Computed values

Formula & Space group & System & Method & Remark & Result \\
\hline
Co (cobalt) & Fm-3m, No. 225 & Cl atom adsorption on the (111) surface, (332) vicinal, no reconstruction, step B (close-packed, triangular microfacet), 11.3 Å terraces, 1 Cl/7.3 Å of step & RPBE on rescaled PBEsol geometries & the same calculation in r2SCAN+rVV10 missed its lab check & terrace-to-step segregation energy (lowest-energy site on each, positive for enrichment at steps) 0.37 eV; step energy change Δβ per unit length (Cl moved from terrace to step) -50 meV/Å; dilute-limit Boltzmann estimate of log10(best step site occupancy/best terrace site occupancy) at 25 °C 6.3; dilute-limit Boltzmann estimate of log10(best step site occupancy/best terrace site occupancy) at 200 °C 4.0; dilute-limit Boltzmann estimate of log10(best step site occupancy/best terrace site occupancy) at 400 °C 2.8 \\
Ir (iridium) & Fm-3m, No. 225 & Cu impurity on the (111) surface, (332) vicinal, no reconstruction, step B (close-packed, triangular microfacet), 12.5 Å terraces, 1 Cu/8.1 Å of step & r2SCAN+rVV10 on rescaled PBEsol geometries & this method missed its lab check & terrace-to-step segregation energy (lowest-energy site on each, positive for enrichment at steps) 0.49 eV; step energy change Δβ per unit length (Cu moved from terrace to step) -60 meV/Å; dilute-limit Boltzmann estimate of log10(best step site occupancy/best terrace site occupancy) at 25 °C 8.3; dilute-limit Boltzmann estimate of log10(best step site occupancy/best terrace site occupancy) at 200 °C 5.2; dilute-limit Boltzmann estimate of log10(best step site occupancy/best terrace site occupancy) at 400 °C 3.7 \\